r2SCAN+U+rVV10 predicts that CuNi3O4 [I4/mcm, No. 140] has a calculated smallest direct gap of 1.45 eV.
HSE06 hybrid DFT gives Sm3O3(PO4) [P2_1/c, No. 14] (remark: 4f levels left out) a calculated smallest direct gap of 5.55 eV.
r2SCANh gives SnGeSe2 [P213] a calculated smallest direct gap of 1.69 eV, a calculated energy gap including spin-orbit interaction of 1.65 eV, a calculated density of 5.39 g/cm3 and an E_hull (compound itself excluded from the hull) of 53 meV/atom.
HSE06 hybrid DFT gives HfGe2O6 [P4_2/mnm, No. 136] a calculated smallest direct gap of 4.46 eV, a calculated density of 7.47 g/cm3 and an E_hull (compound itself excluded from the hull) of 102 meV/atom.
HSE06 hybrid DFT predicts that Na2Cd3HfO6 [Fddd] has a calculated smallest direct gap of 2.92 eV, a calculated density of 7.19 g/cm3 and an E_hull (compound itself excluded from the hull) of 32 meV/atom.
HSE06 hybrid DFT predicts that SnICl [Pnma, No. 62] has a calculated smallest direct gap of 3.06 eV and a calculated energy gap including spin-orbit interaction of 2.82 eV.
HSE06 hybrid DFT predicts that BeCP2 [I-42d] has a calculated smallest direct gap of 2.20 eV, a calculated density of 2.87 g/cm3 and an E_hull (compound itself excluded from the hull) of 317 meV/atom.
HSE06 hybrid DFT gives BiZnAlSe4 [P4/nnc, No. 126] a calculated smallest direct gap of 1.36 eV.